Simulation summary

With PBEsol, we obtain for hexagonal tantalum diboride in No. 191 (same cell size and shape as HfB2) a DOS within ~0.2 eV of E_F of 0.375 states/eV per atom and an average electron speed at the Fermi level of 7.989 10⁵ m/s.
Calculations on tetragonal Sc2BC2 in No. 139 with PBE yield a volume per atom of 11.9 Å3/atom.
With WC, we obtain for KO3Br in R3m (+3.6% biaxial strain in the (0001) plane, other dimensions held) an electron band mass of 0.76 m₀.
Calculations on TiAlCu2 in P4mm with PBEsol yield a resistivity ρ at 300 K of 23.2 μΩ cm.
Calculations on B2 MgY in Pm-3m (+0.8% uniaxial strain along [110]) with r2SCAN yield a resistivity ρ at 300 K of 31.5 μΩ cm.
Calculations on PtTe in P-6m2 with PBEsol yield a DOS within ~0.2 eV of E_F of 0.587 states/eV per atom, an average electron speed at the Fermi level of 5.220 10⁵ m/s, a polarization-averaged intraband plasma energy of 5.227 eV, a bare in-plane plasma frequency ω_p,ab of 4.070 eV, an intraband plasma frequency ω_p (E ∥ c) of 6.989 eV and a direction-averaged resistivity scaling figure of merit (ρ_0λ) of 11.56 10⁻¹⁶ Ω m².
Calculations on rock-salt NaCl in Fm-3m (at 4 GPa) with HSE06 yield a calculated E_gap of 7.14 eV. In the lab, NaCl (rock-salt, Fm-3m) at ambient pressure shows a band gap of 8.5 eV (approximate).
With PBEsol, we obtain for cubic Pt3In in No. 221 (same cell size and shape as Ag3In) a resistivity ρ at 300 K of 39.9 μΩ cm.
With r2SCAN, we obtain for bct Sn in I4/mmm a Debye temperature Θ_D from the average sound velocity of 95.99 K. In the lab, Sn (phase not stated) shows a Debye temperature of 200 K (low-temperature limit).
With WC, we obtain for BeTe in F-43m a calculated E_gap of 1.84 eV. In experiments on it, the band gap is 2.8 eV (zinc blende, 300 K, indirect, optical reflection).
Calculations on trigonal Ti2TaC2N in No. 164 with PBEsol yield an elastic stiffness coefficient c33 of 545.6 GPa, an elastic stiffness coefficient c44 of 228.8 GPa, a ν_VRH of 0.212, a speed of sound (longitudinal, polycrystalline) of 8.224 km/s, a speed of sound (shear waves, polycrystal) of 4.973 km/s and a Debye temperature Θ_D from the average sound velocity of 757.4 K.
With r2SCAN, we obtain for C54 TiSi2 in Fddd (+1.5% uniaxial strain along [010], other dimensions held) a calculated E_gap of 0.00 eV. In the lab, unstrained TiSi2 (face-centred orthorhombic, Fddd) shows a band gap of 0 eV (a metal, no gap).